Calculated properties

Within DFT-r2SCAN, the vacancy–fluorine complex (v_Hf–F_O) in zircon-type HfSiO₄ (charge -1, C1 symmetry, local vibrational mode: the 2nd highest of 3 found about its light atoms, mainly a stretch of Si-O, in a phonon gap) (remark: its lab check passed, but had no case like this) is found to have a harmonic frequency of 770 cm⁻¹, an ω_harm (¹⁶O→¹⁸O at defect O) of 744 cm⁻¹ and a harmonic vibrational frequency with silicon-30 substituted for silicon-28 at a site 1.71 Å from the defect's oxygen atom of 763 cm⁻¹.

Within optB86b-vdW on r2SCAN geometries, potassium substituting for silicon (K_Si) in TiSi₂ (titanium silicide) (space group Cmcm, No. 63) (most stable of the symmetry-inequivalent sites, chemical-potential limits from the pure elements or the onset of spontaneous vacancies, other compounds neglected) (remark: not checked against measurements) is found to have a K impurity formation energy in the Ti-rich limit, referenced to bulk K of 4.21 eV and a K impurity formation energy in the Si-rich limit, referenced to bulk K of 5.06 eV.

a bilayer of ZrSSe (Se-Zr-S from the bottom) on ZrSSe (S-Zr-Se from the bottom) sliding from AbC AbC to AbC BcA stacking (sites lettered from the bottom, anions in capitals) was studied in DFT (LDA) (remark: not checked against measurements; the LDA lacks long-range dispersion), where its interlayer binding energy (AbC AbC stacking) equals 15.28 meV Å⁻².

Within PBEsol ΔSCF on r2SCAN+rVV10 geometries, a C atom (bonded to 3 H and C; one of 4 alike) of intact adsorbed SiH2(NEt2)2 on clean (100) surface of silicon with p(2×2) ordering of buckled dimers (coverage 0.42 × 10¹⁴ cm⁻²) (remark: its lab check passed, but had no case like this; partly dissociated, with a bond stretched by over 18%; at best metastable, as a reacted form is lower) is found to have a BE(C 1s) relative to E_vac of the surface prior to adsorption (single-line experimental calibration) of 290.02 eV.

Bromine substituting for oxygen (Br_O) in beta-Ga₂O₃ (space group C2/m, No. 12) (charge +1, on the O site with 3 Ga at 1.84 to 1.94 Å, atom: O with 4 Ga at 1.89 to 2.08 Å, 3.0 Å from the defect) was studied in r2SCAN ΔSCF (remark: such values missed their lab check), where its O 1s binding energy shift with respect to the corresponding site in the pristine bulk equals 0.50 eV, its O 1s binding energy minus its site-averaged value in the defect-free lattice equals 0.60 eV, its initial-state contribution to the O 1s core-level shift relative to the same site in the perfect crystal equals 0.61 eV and its final-state relaxation contribution to the O 1s BE shift from the perfect-lattice value at the same site equals -0.11 eV.

an O atom in an interstitial position near the boundary between orthorhombic Hf₀.₅Zr₀.₅O₂(100) and amorphous Al₂O₃ (0.6 Å into the orthorhombic Hf0.5Zr0.5O2 from interface 1, bonded to 1 Hf + 1 O + 1 Zr at charge 0, bonded to 2 Al + 1 Hf + 1 Zr at charge -2, Fermi level at the VBM of orthorhombic Hf0.5Zr0.5O2, against O2 molecules) was studied in DFT-r2SCAN (remark: one site in one model; not checked against measurements), where its defect formation energy in charge state 0 equals 1.08 eV.

The band of the bend of OH bonded to two Al (the 2nd highest in wavenumber of 7 such; 2 modes per cell) at the reacting site before the step O-H* + (O)2MoF4* → (O)3MoF3* + HF (earlier: MoF6 binds at O-H and loses F as HF, then the grafted group loses F as HF to another O-H) on OH-terminated α-Al₂O₃(0001) with 15.3 bridging OH nm⁻² (computational cell 1.4 nm² in area) was studied in rev-vdW-DF2 (remark: such values missed their lab check in r2SCAN+rVV10), where its intensity-weighted centroid of the harmonic frequencies equals 946 cm⁻¹.

the reaction Al(C2H5)(MeCp)* → Al(C2H5)* + (MeCp)* on Al-terminated D023-ZrAl3(110) was studied in harmonic transition-state theory on optB88-vdW//rev-vdW-DF2 (remark: the same calculation in rev-vdW-DF2 missed its lab check on barriers; no saddle, as the path falls straight to the products), where its log10 of the reverse rate constant in s⁻¹ at 300 °C, per site at unit coverages equals 10.3.

Within binary-encounter-Bethe (BEB) theory on G0W0 levels//ωB97X-D3(BJ), gaseous HfS (name: hafnium monosulfide) (remark: not checked against measurements) is found to have a peak electron-impact total ionization cross section (TICS) of 10.8 Å² and an electron energy E_max at peak ionization cross section of 50 eV.

Within B3LYP-D4/C-PCM, the fourth transition state in the aqueous cleavage of the Si-H bond of SiH2(NH2)-H (a cluster model of hydrogen-rich nitride or polysilazane) by F⁻ (3 further explicit waters, etchant at 1 mol/L, associative path; at this point: Si-H breaks) is found to have a Si–H(leaving group) distance of 2.314 Å and an absolute value of the imaginary frequency of 390 cm⁻¹.

The hafnium–chlorine complex (Hf_Zr–Cl_O) in baddeleyite (ZrO₂) (charge 0, spin 1/2, on the O site with 3 Zr at a mean 2.09 Å, about C1 symmetry, nucleus: Zr with 6 O at 2.10 to 2.27 Å and 1 Cl at 2.44 Å, with the most spin) was studied in r2SCAN on HSE06 geometries, where its net spin within the atom's Voronoi cell equals 0.345 electrons.

Within ωB97M-V//r2SCAN+rVV10, the ligand transfer F* + Zn(C2H5)2 → C2H5* + ZnF(C2H5), which hands C2H5 to a top Zr atom (originally bonded to 6 F) on (1̄11) face of β-ZrF₄ (periodic surface cell, 1.80 nm² in area) (remark: r2SCAN+rVV10 missed its lab check on barriers; a lower path may exist; the product has a lower form) is found to have an effective barrier including desorption, defined as the largest rise from any state to a later state of 2.55 eV.

AlHI* → AlI* + H* on the Al-terminated Ni₂Al₃(101̄1) surface was studied in RPBE//rev-vdW-DF2, where its reaction barrier measured from the adsorbed reactant equals 0.35 eV.

An O atom (neighbours Zn at 1.90 Å (which has 4 O), Zn at 1.93 Å (4 O), Zn at 2.02 Å (4 O), Zn at 2.15 Å (5 O); 2.83 Å from the defect) at interstitial H (charge -1; as H on metal; nearest metals Zn at 1.6 Å, Zn at 1.8 Å, Zn at 2.2 Å, Zn at 3.3 Å and Zn at 3.3 Å) in In-Zn-O in the amorphous phase (In:Zn at. ratio 1:5) was studied in LAK ΔSCF on r2SCAN geometries (remark: not checked against measurements; a learned potential made the glass; usually not the lowest form at this charge; includes a lasting rearrangement of the glass; without the cell's charged background, about 0.2 eV higher per unit of positive charge), where its O 1s BE shift vs. mean O BE of the defect-free film equals -0.47 eV.

Arsenic substituting for silicon (As_Si) in GeSi₃ (space group P4̄m2, No. 115) (ordered alloy, Wyckoff position 2g with 2 Si and 2 Ge neighbors at an average distance of 2.38 Å) was studied in DD-RSH-CAM (remark: a less sure level; may be too deep; this method missed its lab check), where its (+1/0) charge transition level below the CBM equals 0.13 eV.

The reaction O-H* + O-InEt2* → (O)2InEt* + C2H6 (later ligand exchange; following O-H* + InEt3 → O-InEt2* + C2H6; the grafted In is bonded to one O and one OH of the surface) on amorphous SiO₂ with a surface OH density of 4.1 nm⁻² (simulation box cross-sectional area: 1.45 nm2) was studied in HSE06-D3(BJ)//r2SCAN+rVV10 (remark: not checked against measurements; one patch of a glass that a learned potential made), where its energy of reaction including desorption of the gaseous product equals 0.12 eV, its reaction energy to the infinitely separated products, at the most favorable site found equals 0.08 eV, its energy change to the adsorbed products, before desorption equals -0.15 eV and its energy of desorption of the volatile reaction product equals 0.27 eV.